Pu2Ti2O5Se2 (I4/mmm, #139); r²SCAN; Drude plasma energy ħΩ_p: 0.54 eV; v_F,rms: 1.85 ×10⁵ m/s; ρ_0 × λ: 349 ×10⁻¹⁶ Ω m²; lowest Drude plasma frequency: 0.04 eV; ħω_p (max): 0.66 eV; product of bulk resistivity and mean free path (ρ_0λ) along the optimal axis: 234 ×10⁻¹⁶ Ω m²
Rh2CuZn (P4/mmm); r²SCAN; Drude plasma energy ħΩ_p: 6.03 eV; v_F,rms: 4.90 ×10⁵ m/s; ρ_0 × λ: 7.59 ×10⁻¹⁶ Ω m²; lowest Drude plasma frequency: 5.89 eV; ħω_p (max): 6.29 eV; product of bulk resistivity and mean free path (ρ_0λ) along the optimal axis: 7.16 ×10⁻¹⁶ Ω m²
α-CeS2; r²SCAN; Drude plasma energy ħΩ_p: 0.20 eV; v_F,rms: 1.42 ×10⁵ m/s; lowest Drude plasma frequency: 0.14 eV; ħω_p (max): 0.24 eV; spin polarisation of the current: 99 %
YMn2BC (Cm, #8); r²SCAN; Drude plasma energy ħΩ_p: 1.90 eV; v_F,rms: 2.45 ×10⁵ m/s; ρ_0 × λ: 36.7 ×10⁻¹⁶ Ω m²; lowest Drude plasma frequency: 1.12 eV; ħω_p (max): 2.46 eV; product of bulk resistivity and mean free path (ρ_0λ) along the optimal axis: 23.5 ×10⁻¹⁶ Ω m²